Simulation summary

Compound  Space group  Case  Method  Remark  Result
4H-SiC  -  carbon-site oxygen, 4H, hexagonal carbon site, +1 charge state with 1 unpaired electron, electron-phonon scattering neglected, isotropic average  PBEsol (partly with r2SCAN force constants) + T-matrix and Boltzmann transport  the same calculation in r2SCAN missed its lab check on dopants that give free carriers; the defect's scattering is probably a little low; leaves out scattering by the defect's spin or reorientation; from a small supercell, whose images affect the defect strongly  lattice thermal conductivity at 300 K for a defect concentration of 1 × 10¹⁷ cm⁻³ 424 W/m-K; lattice thermal conductivity at 300 K for a defect concentration of 1 × 10¹⁸ cm⁻³ 410 W/m-K; κ_lat(300 K) at a defect concentration of 1×10¹⁹ cm⁻³ 333 W/m-K; lattice thermal conductivity κL (300 K, 1e20 defects/cm³) 180 W/m-K
C  #227  substitutional beryllium impurity, -2 charge state, 1 × 10²⁰ defects per cm³, excluding phonon scattering by free carriers  r2SCAN + T-matrix and Boltzmann transport  this method missed its lab check on dopants that give free carriers  phonon thermal conductivity at 300 K with mean free paths limited to 20 nm by boundary scattering 71.0 W/m-K; phonon thermal conductivity at 300 K with mean free paths limited to 100 nm by boundary scattering 238 W/m-K; phonon thermal conductivity at 300 K with mean free paths limited to 1000 nm by boundary scattering 688 W/m-K
ZnInGaO4  #160  gallium-site tantalum, ordered structure, charge state +2, phonon-carrier scattering neglected, defect concentration 1×10²⁰ cm⁻³, directionally averaged  PBEsol (partly with r2SCAN force constants) + T-matrix and Boltzmann transport  the same calculation in r2SCAN missed its lab check on dopants that give free carriers; the defect's scattering is probably a little low; the real, disordered material conducts heat much less well  κ_lat at 300 K with the defect modeled as a pure force-constant perturbation 21.1 W/m-K
wurtzite AlN  P63mc  interstitial Fe, neutral, 2 unpaired electrons, 1e20 defects/cm³, averaged over directions  PBEsol (partly with r2SCAN force constants) + T-matrix and Boltzmann transport  the same calculation in r2SCAN missed its lab check; leaves out scattering by the defect's spin or reorientation  LTC at 300 K with the defect modelled as massless and altering only the interatomic force constants 156 W/m-K